Within GGA-PBEsol, CaLaMg4Cu4 (P-1) is found to have a density of states within about 0.2 eV of the Fermi level of 0.531 states/eV per atom. Within r²SCAN, B19 MoRh (under uniaxial strain of +1.2% in the [100] direction) is found to have a longest distance from Mo to its first shell of neighbours of 2.774 Å and a mean transverse strain of -0.311 %. Cr13CoIr2 (P4/mmm) was studied in vdW-DF2 (remark: doubtful), where its density of states within about 0.4 eV of the Fermi level equals 1.077 states/eV per atom, its spin polarisation near the Fermi level equals 13.11 % and its largest spin moment on one atom equals 1.291 μB. Within HSE, Mn4Pt2CuAg (C222) (+2% (001) biaxial strain) (remark: doubtful: the result may have an error that comes from the set-up or the analysis) is found to have a magnetic moment of 0.02 μB per atom. Pt2Zn (Fd-3m) was studied in GGA-PBEsol (remark: without LO-TO splitting), where its highest zone-center phonon equals 285 cm⁻¹. MnZnGa4O8 (F-43m) (-2% biaxial strain in the (111) plane) was studied in HSE, where its calculated band gap equals 2.85 eV. Within MS-PBEl, wurtzite InSb (P63mc) (+2.4% uniaxial strain along [0001]) is found to have an energy relative to the unstrained cell of 5.649 meV/atom and a uniaxial stress, positive in tension of 1.820 GPa. Within evGW0@r2SCAN, ordered Hf0.25Zr0.5Ti0.25O2 (I4/mmm) is found to have an onset of strong absorption (10 per μm) of 4.240 eV, a reflectance at 589 nm of 16.15 %, a refractive index at 589 nm of 2.344, an extinction coefficient at 589 nm of 0.000, a refractive index at 193 nm of 2.911 and an extinction coefficient at 193 nm of 0.907. Within rVV10, C10H8Br2Cl2N2Pt (P-1) (under an applied pressure of 2 GPa) is found to have a lowest optical phonon at the zone centre (negative if imaginary) of 48.25 cm⁻¹. Co2Cu3 (R-3m) was studied in GGA-PBEsol, where its formation energy equals 0.05 eV per atom. Within r2SCAN+D3(BJ), C4H4N6Te5 (P21/c) is found to have a volume of 18.8 Å³ per atom. Within r²SCAN, Li4MnVP3O12 (P1) is found to have an elastic Debye temperature of 569.0 K. Within mBEEF, MnNi5 (P-62m) is found to have a density of states within about 0.2 eV of the Fermi level of 0.725 states/eV per atom, a spin polarisation near the Fermi level of -59.31 % and a largest spin moment on one atom of 3.608 μB. PbNi2Cl6 (P-31m) was studied in DFT-LDA, where its largest spin moment on one atom equals 1.416 μB. Within PBEsol+SOC, ordered VSnS3.5Se0.5 (P3m1) (lattice parameters set to Nb2Sn2S7Se values) is found to have a largest spin moment on one atom of 1.155 μB and a largest orbital moment on one atom, in size of 0.015 μB. ordered MgSe0.125Te0.875 (Fmm2) (biaxially strained by +1.5% in the (100) plane, cell otherwise fixed) was studied in TASK, where its electron effective mass equals 0.32 electron masses. BiSbO4 (bismuth antimonate) (Cmmm) was studied in r²SCAN, where its density equals 7.656 g/cm³, its mean distance to the nearest neighbour equals 2.046 Å, its lattice constant a equals 7.138 Å, its lattice constant b equals 7.343 Å, its lattice constant c equals 3.267 Å and its mean distance from the Sb site to its 4 nearest neighbours equals 2.007 Å. TaMo7 (P4/mmm) was studied in r²SCAN, where its volume equals 15.9 Å³ per atom. Within r²SCAN, Cs2Cu2ZrTe4 (C222) (-0.75% (001) biaxial strain) is found to have a volume of 33.9 Å³ per atom. Within GGA-PBEsol, SrLaSn4 (P2/m) is found to have a calculated band gap of 0.00 eV. wolframite indium tantalate (+1.5% shear, axes [100] and [010]) was studied in AM05, where its calculated smallest direct gap equals 3.660 eV. Sn6Pb5Si5 (P3m1) was studied in r²SCAN, where its density of states within about 0.4 eV of the Fermi level equals 0.223 states/eV per atom. HgCd3Se2Te2 (R3m) (-1% biaxial strain in the (10-10) plane) was studied in HSE, where its calculated smallest direct gap equals 0.622 eV, its energy relative to the unstrained cell equals 1.531 meV/atom and its mean in-plane stress, positive in tension equals -0.687 GPa. HfIr7 (Fm-3m) was studied in GGA-PBEsol, where its volume equals 14.5 Å³ per atom. PtHgF6 (R-3) was studied in GGA-PBEsol, where its electron effective mass equals 2.41 electron masses. Within r²SCAN, Al4GaNP4 (Imm2) (under uniaxial strain of -2% in the [001] direction) is found to have a lattice constant a of 3.763 Å, a lattice constant b of 18.89 Å, a lattice constant c of 5.092 Å, a density of 2.895 g/cm³, a mean distance to the nearest neighbour of 2.183 Å and a shortest distance from Ga to its first shell of neighbours of 2.169 Å. γ-iron disilicide (+1% (111) biaxial strain) was studied in HSE, where its density of states within about 0.2 eV of the Fermi level equals 0.585 states/eV per atom and its mean Fermi velocity equals 6.741 10⁵ m/s. Within mTASK, SiP2O7 (P63/m) is found to have a calculated band gap of 9.14 eV. Mn4TaNbO9 (P3c1) was studied in PET-OMat-S (machine-learned potential), where its lowest optical phonon at the zone centre (negative if imaginary) equals 59.76 cm⁻¹. Within HSE06+D3(BJ), AsSe (Cmc21) (at 4.5 GPa) is found to have a calculated band gap of 0.00 eV. In the lab, AsSe (amorphous) at ambient pressure shows an optical gap of 1.55 eV (298 K, photon energy where absorption coefficient is about 8 cm-1, optical transmission). Within SevenNet-l3i5 (machine-learned potential), HgTlN3O6 (R3) is found to have an elastic constant C44 of 7.91 GPa, a Poisson's ratio (Hill average) of 0.375, a longitudinal speed of sound in a polycrystal of 1.977 km/s, a transverse speed of sound in a polycrystal of 0.884 km/s and an elastic Debye temperature of 117.3 K. TiRuAl2 (F-43m) (+2.25% (111) biaxial strain) was studied in r²SCAN, where its volume equals 14.8 Å³ per atom.